compound, symmetry, case, functional, substitution energy E_sub [eV]
Pt3 Ru2, "R3̄m, No. 166", "palladium incorporated on the platinum sublattice (Pd_{Pt}) (next to 12 Pt), substitution level 1/21", r2SCAN, -0.10